Simulation summary

thermal (plasma-free) ALD of Ru on Ru(10-11), Ru(Me-amd)2(CO)2 + CH3OH chemistry, doses: 10 Pa for 2 s then 100 Pa for 10 s, with 5 s purges, Me-amd: N,N'-dimethylacetamidinate by a mean-field microkinetic model on rev-vdW-DF2 (worse than guessing on published processes) (remark: this model missed its lab check; the precursor already loosens a ligand as it lands; the model has no sink for the precursor's carbon, so any that stays limits growth; no growth of Ru, with solid C favoured; that may be false, as this functional puts deposition too far uphill) -> net Ru growth per cycle (100 °C) 0.0062 atoms/nm², net Ru growth per cycle (200 °C) 0.00 atoms/nm², net Ru growth per cycle (300 °C) 0.00 atoms/nm², net Ru growth per cycle (400 °C) 0.00 atoms/nm²